- gas-phase reaction LaCl3(CO) → LaCl3 + CO: ωB97M-V//PBE0-D3(BJ) (remark: not checked against measurements) bond dissociation enthalpy at 298 K 42.8 kJ/mol, reaction Gibbs energy, ΔrG, at T = 298 K and p = 1 bar 3 kJ/mol, reaction Gibbs energy, ΔrG, at T = 500 K and p = 1 bar -25 kJ/mol, reaction Gibbs energy, ΔrG, at T = 700 K and p = 1 bar -53 kJ/mol
- gas-phase reaction HfCl3(OCH2CF3) → HfCl3 + OCH2CF3: r²SCAN-D4//PBE0-D3(BJ) (remark: not checked against measurements) bond dissociation enthalpy at 298 K 492.0 kJ/mol
- gas-phase reaction SnH2(py) → SnH2 + pyridine, py: pyridine: ωB97M-V//PBE0-D3(BJ) (remark: not checked against measurements) bond dissociation enthalpy at 298 K 91.2 kJ/mol, reaction Gibbs energy, ΔrG, at T = 298 K and p = 1 bar 52 kJ/mol, reaction Gibbs energy, ΔrG, at T = 500 K and p = 1 bar 24 kJ/mol, reaction Gibbs energy, ΔrG, at T = 700 K and p = 1 bar -4 kJ/mol
- gas-phase reaction InH2(NHtBu) → InH2 + NHtBu: PBE0-D3(BJ) (remark: not checked against measurements) bond dissociation enthalpy at 298 K 283.8 kJ/mol, ΔS(298 K, 1 bar) for the reaction 172 J/(mol K)
- gas-phase reaction B(NMe2)(OiPr)2 → B(OiPr)2 + NMe2: CCSD(T)//PBE0-D3(BJ) (remark: not checked against measurements) bond dissociation enthalpy at 298 K 475.7 kJ/mol
- gas-phase reaction GeCl3(OCH2CF3) → GeCl3 + OCH2CF3: PBE0-D3(BJ) (remark: not checked against measurements) bond dissociation enthalpy at 298 K 331.6 kJ/mol, ΔS(298 K, 1 bar) for the reaction 193 J/(mol K)
- gas-phase reaction AsH2(nPr) → AsH2 + nPr: CCSD(T)//PBE0-D3(BJ) bond dissociation enthalpy at 298 K 257.6 kJ/mol
- gas-phase reaction GeCl2(NMe2)2 → GeCl2(NMe2) + NMe2: CCSD(T)//PBE0-D3(BJ) (remark: not checked against measurements) bond dissociation enthalpy at 298 K 310.8 kJ/mol
- gas-phase reaction Sn(dmp)2 → Sn(dmp) + dmp, dmp: 3-dimethylaminopropyl: PBE0-D3(BJ) (remark: not checked against measurements) bond dissociation enthalpy at 298 K 251.9 kJ/mol, ΔS(298 K, 1 bar) for the reaction 225 J/(mol K)
- gas-phase reaction Ru(EtCp)Et(CO)2 → Ru(EtCp)Et(CO) + CO: r²SCAN-D4//PBE0-D3(BJ) (remark: this method missed its lab check) bond dissociation enthalpy at 298 K 172.5 kJ/mol
- gas-phase reaction TiCl3(dmp) → TiCl3 + dmp, dmp: 3-dimethylaminopropyl: ωB97M-V//PBE0-D3(BJ) (remark: not checked against measurements; unsure, as CCSD(T) disagrees) bond dissociation enthalpy at 298 K 258.3 kJ/mol, reaction Gibbs energy, ΔrG, at T = 298 K and p = 1 bar 192 kJ/mol, reaction Gibbs energy, ΔrG, at T = 500 K and p = 1 bar 147 kJ/mol, reaction Gibbs energy, ΔrG, at T = 700 K and p = 1 bar 104 kJ/mol
- the gas-phase reaction RhCp(cod) → Rh(cod) + Cp, cod: 1,5-cyclooctadiene: PBE0-D3(BJ) (remark: not checked against measurements) bond dissociation enthalpy at 298 K 381.9 kJ/mol, ΔS(298 K, 1 bar) for the reaction 207 J/(mol K)
- gas-phase reaction Mn(CF3)(CO)5 → Mn(CO)5 + CF3: ωB97M-V//PBE0-D3(BJ) bond dissociation enthalpy at 298 K 258.2 kJ/mol, reaction Gibbs energy, ΔrG, at T = 298 K and p = 1 bar 207 kJ/mol, reaction Gibbs energy, ΔrG, at T = 500 K and p = 1 bar 172 kJ/mol, reaction Gibbs energy, ΔrG, at T = 700 K and p = 1 bar 137 kJ/mol
- gas-phase reaction NH2Br → NH2 + Br: r²SCAN-D4//PBE0-D3(BJ) (remark: not checked against measurements) bond dissociation enthalpy at 298 K 203.3 kJ/mol
- the gas-phase reaction LiBr → Li + Br: ωB97M(2)//PBE0-D3(BJ) (remark: not checked against measurements) bond dissociation enthalpy at 298 K 405.4 kJ/mol
- gas-phase reaction TiCpBr3 → TiCpBr2 + Br: PBE0-D3(BJ) bond dissociation enthalpy at 298 K 279.8 kJ/mol, ΔS(298 K, 1 bar) for the reaction 137 J/(mol K)
- gas-phase reaction MoCl5(NCMe) → MoCl5 + MeCN, NCMe: acetonitrile: CCSD(T)//PBE0-D3(BJ) bond dissociation enthalpy at 298 K 60.8 kJ/mol
- gas-phase reaction BH3(NCMe) → BH3 + MeCN, NCMe: acetonitrile: ωB97M-V//PBE0-D3(BJ) (remark: this method missed its lab check) bond dissociation enthalpy at 298 K 83.8 kJ/mol, reaction Gibbs energy, ΔrG, at T = 298 K and p = 1 bar 44 kJ/mol, reaction Gibbs energy, ΔrG, at T = 500 K and p = 1 bar 16 kJ/mol, reaction Gibbs energy, ΔrG, at T = 700 K and p = 1 bar -12 kJ/mol
- gas-phase reaction InH2(NEt2) → InH2 + NEt2: ωB97M(2)//PBE0-D3(BJ) (remark: not checked against measurements) bond dissociation enthalpy at 298 K 271.3 kJ/mol
- gas-phase reaction TeMe(OtBu) → TeMe + OtBu: CCSD(T)//PBE0-D3(BJ) (remark: not checked against measurements; spin-orbit coupling is treated only roughly) bond dissociation enthalpy at 298 K 223.5 kJ/mol
- gas-phase reaction YCl2(NEtMe) → YCl2 + NEtMe: ωB97M(2)//PBE0-D3(BJ) (remark: not checked against measurements) bond dissociation enthalpy at 298 K 366.1 kJ/mol
- gas-phase reaction AlH2(SiMe3) → AlH2 + SiMe3: PBE0-D3(BJ) (remark: not checked against measurements) bond dissociation enthalpy at 298 K 273.0 kJ/mol, ΔS(298 K, 1 bar) for the reaction 143 J/(mol K)
- the gas-phase reaction SeH → Se + H: ωB97M(2)//PBE0-D3(BJ) bond dissociation enthalpy at 298 K 313.8 kJ/mol
- gas-phase reaction TaCl4I → TaCl3I + Cl: ωB97M(2)//PBE0-D3(BJ) bond dissociation enthalpy at 298 K 347.4 kJ/mol